DFT results

| Compound | Symmetry | Case | Theory | Remark | Result |
|---|---|---|---|---|---|
| Co2CrSe4 | P-42m | - | PBEsol+DMFT | - | long-time d-shell moment in the paramagnet (maximum over sites) 1.026 μ_B; max. instantaneous d moment 2.083 μ_B; mass enhancement m*/m 2.304 |
| Ti2CuGe | P4/mmm | (001)-plane biaxial strain: -1% | r²SCAN | - | lowest q = 0 optical phonon frequency ν_opt (minus sign if imaginary) 126.6 cm-1 |
| MgB2Se3S | Cm | - | GGA-PBEsol | - | ΔEf -0.44 eV/atom |
| Cs4Na2PAs | P-6m2 | - | r2SCANh | - | mean atomic volume 39.8 Å³/atom |
| ordered In0.5Al2.5N2Sb | R3 | - | PET-OMat-S (machine-learned potential) | - | ΔEf -0.49 eV/atom |
| BaLuPd2Ga2 | P-3m1 | - | PET-MAD-S 1.6 (machine-learned potential) | without LO-TO splitting | highest phonon wavenumber at q = 0 (without LO–TO splitting) 174 cm-1 |
| Mg2SnHg3Se3Te3 | Cm | - | PET-MAD-S 1.6 (machine-learned potential) | - | lowest q = 0 optical phonon frequency ν_opt (minus sign if imaginary) 24.97 cm-1 |
| TaNiCo4 | F-43m | - | MACE-MPA-0 (machine-learned potential) | - | mean atomic volume 12.1 Å³/atom |
| 1T-titanium(IV) telluride | P-3m1 | - | rev-vdW-DF2 | - | lowest q = 0 optical phonon frequency ν_opt (minus sign if imaginary) 99.17 cm-1 |
| ordered FrK3Te1.5Se0.5 | Fmm2 | - | GGA-PBEsol | without LO-TO splitting | highest phonon wavenumber at q = 0 (without LO–TO splitting) 127 cm-1 |
| HfTaB4 | Pmmm | - | GGA-PBEsol | - | theoretical band gap 0.00 eV |
| CaTlSeCl | R3m | keeping the CaTlSeBr lattice | HSE06+BSE | - | n(589 nm) with excitonic effects 2.526 |
| zincblende beryllium monosulfide | F-43m | (001)-plane biaxial strain: +1.5% | GGA-PBEsol | without LO-TO splitting | highest phonon wavenumber at q = 0 (without LO–TO splitting) 565 cm-1 |
| Hf2SnSe6 | P-3m1 | - | PBE0 | - | theoretical band gap 1.73 eV |
| MgSi | Cmcm | - | GGA-PBEsol | - | ρ(300 K) 15.6 μΩ-cm |
| ZnAlBO4 | I-4 | under 8 GPa | GGA-PBEsol | - | lowest q = 0 optical phonon frequency ν_opt (minus sign if imaginary) 191.9 cm-1; orientationally averaged electronic relative permittivity εr,∞ 3.180; n∞ (orientational average) 1.783; signed birefringence (nε − nω) -0.003 |